Calculated properties

- Si(111) surface with each topmost Si atom bonded to one H atom, etch step (*Si)GeHF2 + HCl(g) → *SiH + GeHClF2(g) (HCl breaking the last Ge-Si back bond), computational cell spanning 1.15 nm² in the surface plane: rev-vdW-DF2//r²SCAN+rVV10 (remark: r2SCAN+rVV10 missed its lab check on barriers) E(TS) − E(adsorbed reactants) 1.63 eV, transition-state energy minus the sum of the isolated reactant energies 1.36 eV, reverse barrier from the adsorbed products 1.63 eV
- a-SiO2 (4.1 OH/nm²), reaction C6H12BO3* + H* → C6H13BO3 at a full inhibitor layer of pinacolborane (bound by HBpin + H* → BC6H12O2* + H2; 2.8 per nm²), cell footprint 1.45 nm²: HSE06-D3(BJ)//r²SCAN+rVV10 (remark: r2SCAN+rVV10 missed its lab check on layers' densities and losses; one patch of a glass that a learned potential made; the reference surface relaxed to a lower form; the slab has a lower form) ΔE‡ 1.80 eV, heat of reaction at the DFT energy level (ΔE), to adsorbed products 1.50 eV, E_rxn, separated final state 2.19 eV, desorption energy E_des of the gas-phase product 0.69 eV